DFT results

| Compound | Space group | Case | Functional | Result |
|---|---|---|---|---|
| Ba4GdSbO8 | No. 65 | - | r²SCAN with spin–orbit coupling | Gd orbital moment for magnetization along the c axis 0.018 μ_B; orbital moment μ_L of Gd for spins parallel to the a axis 0.019 μ_B |
| RbTiVS4 | Cm | - | r²SCAN with spin–orbit coupling | magnetocrystalline anisotropy constant 0.0032 MJ/m³; MCA energy 0.0033 meV per magnetic atom |
| xenotime TbPO4 | - | hafnium substitutional on terbium (HfTb), in the growth that favours it most | r²SCAN with HSE06 band edges | ΔH_f (E_F = E_VBM + E_g/2) 0.54 eV |
| Ba3AlP3 | No. 64 | - | HSE06 with spin–orbit coupling | thermoelectric power of the undoped crystal parallel to the a axis at 600 K -858 uV/K; intrinsic S_bb(600 K) 206 uV/K; intrinsic S_bb(900 K) 3 uV/K; intrinsic S_cc(600 K) -409 uV/K |